zirconium monobromide (ZrBr) [R-3m, No. 166], ultrathin sheet, 2L by PBE+D3(BJ) -> cleavage energy 0.4 J/m^2